Compound, Symmetry, Case, Functional, Wavenumber of the lowest-lying optical phonon at the Brillouin zone centre (negative if imaginary) [cm^-1]
rhombohedral CsBaF3, R3c, fixed FrBaF3 cell, r2SCAN, 47.07